First-principles data

Task: estimate the r2SCAN+U result for Ru2VO5 (space group Pm).
Answer: highest magnetic moment on any atom 1.16 μ_B, saturation magnetisation μ_0M_s 0.00 T and magnitude of the spin polarization at the Fermi level 0.00 %

Q: What does r2SCAN+rVV10 give for LaNbV2Se5 (space group Cmcm)?
A: The highest magnetic moment on any atom is 2.42 μ_B, the saturation magnetisation μ_0M_s is 0.00 T and the energy of the lowest non-ferromagnetic order relative to the ferromagnetic state is -77 meV per magnetic atom.

Q: What does r2SCAN meta-GGA give for Ti4MnInGa2 (space group Pmmm)?
A: The highest magnetic moment on any atom is 3.58 μ_B, the saturation magnetisation μ_0M_s is 0.00 T, the magnitude of the spin polarization at the Fermi level is 0.00 % and the energy of the lowest non-ferromagnetic order relative to the ferromagnetic state is -10.7 meV per magnetic atom.

Q: What does r2SCAN+rVV10 give for VTe (space group R-3m)?
A: The highest magnetic moment on any atom is 2.59 μ_B, the saturation magnetisation μ_0M_s is 0.00 T and the energy of the lowest non-ferromagnetic order relative to the ferromagnetic state is -140.9 meV per magnetic atom.

Task: estimate the r2SCAN+U result for Fe2W2O9 (space group Cmc21).
Answer: highest magnetic moment on any atom 3.68 μ_B, saturation magnetisation μ_0M_s 0.00 T and energy of the lowest non-ferromagnetic order relative to the ferromagnetic state -173 meV per magnetic atom

Task: estimate the r2SCAN meta-GGA result for BaSrCrRuO6 (space group P3m1).
Answer: highest magnetic moment on any atom 2.12 μ_B and saturation magnetisation μ_0M_s 0.00 T

Q: What does r2SCAN+rVV10 give for La2FeRhTe6 (space group P-3m1) (remark: the magnetic order is undecided)?
A: The highest magnetic moment on any atom is 3.36 μ_B, the saturation magnetisation μ_0M_s is 0.00 T, the magnitude of the spin polarization at the Fermi level is 0.00 % and the energy of the lowest non-ferromagnetic order relative to the ferromagnetic state is -3 meV per magnetic atom.

Task: estimate the r2SCAN+U result for RuV2O6 (space group Pc) (remark: the magnetic order is undecided).
Answer: highest magnetic moment on any atom 0.93 μ_B and saturation magnetisation μ_0M_s 0.26 T

Task: estimate the r2SCAN meta-GGA result for Ti8Mn13Al3 (space group C2/m).
Answer: highest magnetic moment on any atom 2.80 μ_B, saturation magnetisation μ_0M_s 0.06 T and magnitude of the spin polarization at the Fermi level 2 %

Task: estimate the r2SCAN meta-GGA result for Ba4Zn3Fe2Si3O16 (space group P21).
Answer: highest magnetic moment on any atom 3.56 μ_B and energy of the lowest non-ferromagnetic order relative to the ferromagnetic state -155.3 meV per magnetic atom

Q: What does r2SCAN+U give for Ag3NiNbO5 (space group C2/m) (remark: the magnetic order is undecided)?
A: The highest magnetic moment on any atom is 1.67 μ_B, the saturation magnetisation μ_0M_s is 0.00 T and the energy of the lowest non-ferromagnetic order relative to the ferromagnetic state is -1 meV per magnetic atom.

Q: What does r2SCAN+rVV10 give for Mg3NiSb (space group R3m) (remark: the magnetic order is undecided)?
A: The highest magnetic moment on any atom is 0.43 μ_B, the saturation magnetisation μ_0M_s is 0.02 T, the magnitude of the spin polarization at the Fermi level is 12 % and the energy of the lowest non-ferromagnetic order relative to the ferromagnetic state is 3 meV per magnetic atom.

Q: What does r2SCAN+rVV10 give for Mg2VSe4F (space group P63/mmc)?
A: The highest magnetic moment on any atom is 1.23 μ_B, the saturation magnetisation μ_0M_s is 0.00 T, the magnitude of the spin polarization at the Fermi level is 0.00 % and the energy of the lowest non-ferromagnetic order relative to the ferromagnetic state is -4 meV per magnetic atom.

Task: estimate the r2SCAN+rVV10 result for CuCoCr2Te6 (space group P3m1) (remark: the magnetic order is undecided).
Answer: highest magnetic moment on any atom 3.06 μ_B, saturation magnetisation μ_0M_s 0.26 T, magnitude of the spin polarization at the Fermi level 16 % and energy of the lowest non-ferromagnetic order relative to the ferromagnetic state 0.0 meV per magnetic atom

Task: estimate the r2SCAN+rVV10 result for Co2Zn2Al (space group I4/mmm).
Answer: highest magnetic moment on any atom 0.82 μ_B, saturation magnetisation μ_0M_s 0.00 T, magnitude of the spin polarization at the Fermi level 0.00 % and energy of the lowest non-ferromagnetic order relative to the ferromagnetic state -12 meV per magnetic atom

Q: What does GGA-PBEsol give for MnFeN2 (space group P-4m2)?
A: The highest magnetic moment on any atom is 0.67 μ_B, the saturation magnetisation μ_0M_s is 0.27 T, the magnitude of the spin polarization at the Fermi level is 11 % and the energy of the lowest non-ferromagnetic order relative to the ferromagnetic state is 5 meV per magnetic atom.